First-principles data

We ran HISS on V_O with NH added, near the amorphous La2O3/amorphous SiO2 interface (0.5 Å from interface 1 on the amorphous La2O3 side) (remark: one site in one model; a metastable level in HSE06; the passivant doesn't stay bonded at the defect; an unsure charge correction; its depth differs with its charge; the same calculation in HSE06 missed its lab check) and found that its transition level above valence band of amorphous La2O3 (+3/+2) is 2.25 eV.
We ran HSE06 hybrid DFT on oxygen vacancy near the a-La2O3/a-HfO2 interface (distance to interface 1 = 1.3 Å, in a-HfO2, nearest neighbors 3 × Hf, 1 × La) (remark: one site in one model; a metastable level; a nearby site is lower; a lower state of another sort isn't counted; includes a wider rearrangement of the stack; this method missed its lab check) and found that its transition level above valence band of amorphous La2O3 (+1/0) is 3.41 eV, its transition level below conduction band of amorphous La2O3 (+1/0) is 1.31 eV, its transition level above valence band of amorphous HfO2 (+1/0) is 4.09 eV and its transition level below conduction band of amorphous HfO2 (+1/0) is 1.46 eV.